{"compound": "NbTa₂C₃", "space_group": "I4/mmm, tetragonal", "method": "DFT-LDA", "density of states within about 0.2 eV of the Fermi level [states/eV per atom]": 0.283}
{"compound": "SnMoO5", "space_group": "Amm2", "method": "r2SCAN meta-GGA", "remark": "doubtful", "density of states within about 0.2 eV of the Fermi level [states/eV per atom]": 0.101}
{"compound": "HgBiO2", "space_group": "P21/m", "method": "PBE+D3(BJ)", "density of states within about 0.2 eV of the Fermi level [states/eV per atom]": 0.096, "energy relative to the P63/mmc structure [meV/atom]": -149.5}
{"compound": "ordered CoP₀.₅Sb₀.₅", "space_group": "P6̄m2, hexagonal", "method": "GGA-PBEsol", "density of states within about 0.2 eV of the Fermi level [states/eV per atom]": 0.659, "mean Fermi velocity [10⁵ m/s]": 4.489}
{"compound": "La2NiSiS6", "space_group": "P4/mmm", "system": "at 5 GPa", "method": "r2SCAN meta-GGA", "density of states within about 0.2 eV of the Fermi level [states/eV per atom]": 0.231}
{"compound": "NbTiSi₂", "space_group": "Cmmm, orthorhombic", "system": "-1.2% equibiaxial strain in (001)", "method": "LAK", "density of states within about 0.2 eV of the Fermi level [states/eV per atom]": 0.450, "energy relative to the unstrained cell [meV/atom]": 3.731, "mean in-plane stress, positive in tension [GPa]": -2.674}
{"compound": "SnTiS₄", "system": "freestanding sheet, both in-plane lattice constants changed by -3%", "method": "GGA-PBE", "density of states within about 0.2 eV of the Fermi level [states/eV per atom]": 0.146, "energy relative to the unstrained cell [meV/atom]": 18.50, "mean in-plane stress, positive in tension [N/m]": -2.803}
{"compound": "CuAl2-type Mo₂B", "system": "+1% equibiaxial strain in (001)", "method": "WC", "density of states within about 0.2 eV of the Fermi level [states/eV per atom]": 0.746}
{"compound": "B2 PdMg", "system": "uniaxial [001] strain of +2%", "method": "AM05", "density of states within about 0.2 eV of the Fermi level [states/eV per atom]": 0.401, "mean Fermi velocity [10⁵ m/s]": 6.515, "uniaxial stress, positive in tension [GPa]": -0.481}
{"compound": "ZrN", "space_group": "P6₃/mmc, hexagonal", "method": "GGA-PBE", "density of states within about 0.2 eV of the Fermi level [states/eV per atom]": 0.278, "mean Fermi velocity [10⁵ m/s]": 4.761}
{"compound": "B2 AlNi", "system": "P = 2 GPa", "method": "DFT-LDA", "density of states within about 0.2 eV of the Fermi level [states/eV per atom]": 0.390, "mean Fermi velocity [10⁵ m/s]": 7.639}
{"compound": "FeTiLa₂O₆", "space_group": "Fm3̄m, cubic", "method": "PBEsol+U", "density of states within about 0.2 eV of the Fermi level [states/eV per atom]": 0.268, "spin polarisation near the Fermi level [%]": -90.04, "largest spin moment on one atom [μB]": 4.116}
{"compound": "Ga₂NSb", "space_group": "P4̄m2, tetragonal", "method": "r2SCAN+D4", "remark": "doubtful", "density of states within about 0.2 eV of the Fermi level [states/eV per atom]": 0.322}
{"compound": "Nb₂CPb", "space_group": "P6₃/mmc, hexagonal", "method": "LDA (VWN)", "density of states within about 0.2 eV of the Fermi level [states/eV per atom]": 0.456}
{"compound": "Cu₂SrAs₂", "space_group": "P3̄m1, trigonal", "system": "+2.4% equibiaxial strain in (0001)", "method": "GGA-PBEsol", "density of states within about 0.2 eV of the Fermi level [states/eV per atom]": 0.698, "energy relative to the unstrained cell [meV/atom]": 4.277, "mean in-plane stress, positive in tension [GPa]": 1.226}
{"compound": "white tin (Sn)", "method": "PW91", "density of states within about 0.2 eV of the Fermi level [states/eV per atom]": 0.506, "mean Fermi velocity [10⁵ m/s]": 12.39}